DFT results

Within r²SCAN, orthorhombic Mg₃Au₂Zn₉ (#71) is found to have a states at the Fermi level of 0.27 per eV per atom.

Within r²SCAN, SrLa2Au (P4mm) is found to have a states at the Fermi level of 0.85 per eV per atom.

full-Heusler Fe₂TaGa was studied in r²SCAN, where its states at the Fermi level equals 0.40 per eV per atom.

orthorhombic SrMgNi (#71) was studied in r²SCAN, where its states at the Fermi level equals 0.40 per eV per atom.

Within r²SCAN, hexagonal Hf₂BiP (#194) is found to have a states at the Fermi level of 0.23 per eV per atom.

tetragonal Y₂Pt₄ZnGe₃ (#115) was studied in r²SCAN, where its states at the Fermi level equals 0.45 per eV per atom.

orthorhombic MgZn (#51) was studied in r²SCAN, where its states at the Fermi level equals 0.27 per eV per atom.

Within r²SCAN, tetragonal Co₅SiB₂ (#140) is found to have a states at the Fermi level of 0.35 per eV per atom.

Within r²SCAN, ScCo4B (P6/mmm) is found to have a states at the Fermi level of 0.93 per eV per atom.

LuMnGe2 (Cmmm) was studied in r²SCAN, where its states at the Fermi level equals 0.34 per eV per atom.

Within r²SCAN, Sr3PdIn3Sn2 (P-62m) is found to have a states at the Fermi level of 0.39 per eV per atom.

Within r²SCAN, cubic V₆GaSb (#200) is found to have a states at the Fermi level of 1.24 per eV per atom.

Sc5ZrIn6 (Immm) was studied in r²SCAN, where its states at the Fermi level equals 0.54 per eV per atom.

Within r²SCAN, orthorhombic La₂RhIrIn₄ (#38) is found to have a states at the Fermi level of 0.43 per eV per atom.

Within r²SCAN, monoclinic Cu₃Cr₄Ti₂Se₁₂ (#15) is found to have a states at the Fermi level of 0.24 per eV per atom.

Within r²SCAN, cubic Ta₄Cu₂N (#227) is found to have a states at the Fermi level of 0.48 per eV per atom.

FrInBi2 (C2/c) was studied in r2SCAN+rVV10, where its states at the Fermi level equals 0.044 per eV per atom.

Within r²SCAN, orthorhombic HfTaB₂ (#38) is found to have a states at the Fermi level of 0.30 per eV per atom.

orthorhombic LaIr₂Ga₅ (#71) was studied in r²SCAN, where its states at the Fermi level equals 0.39 per eV per atom.

monoclinic Ni₅Rh₂Pt₂ (#12) was studied in r²SCAN, where its states at the Fermi level equals 0.95 per eV per atom.

Within r2SCAN+rVV10, orthorhombic Y₅CoTe₂ (#62) is found to have a states at the Fermi level of 0.62 per eV per atom.

hexagonal Ti₆PdBi₂ (#189) was studied in r²SCAN, where its states at the Fermi level equals 0.66 per eV per atom.

Within r²SCAN, orthorhombic Th₂RuB₁₀ (#55) is found to have a states at the Fermi level of 0.19 per eV per atom.

hexagonal Ti₄AuC₂Sb (#187) was studied in r²SCAN, where its states at the Fermi level equals 0.55 per eV per atom.